DFT results

compound & functional & remark & result \\
\hline
GeO2, doped with 10^15 cm⁻³ Al, grown at 1050 °C with anion share 1 and 10^0 bar of hydrogen, annealed at 1000 °C & r2SCAN & hydrogen from H2 or its compound with the anion, whichever gives it the lower chemical potential & Fermi level EF at T = 300 K 0.275 eV; EA − EV 0.112 eV; log10 of the solid solubility limit in atoms/cm³ 20.54; thermodynamic supersaturation -2.42 eV \\
GaN grown in a hydrogen ambient (10^0 bar, 900 °C, anion share 1) with Mg at a doping level of 10^15.5 cm⁻³ and given a post-growth anneal at 900 °C & r2SCAN & hydrogen from H2 or its compound with the anion, whichever gives it the lower chemical potential & Fermi level EF at T = 300 K 0.273 eV; EA − EV 0.218 eV \\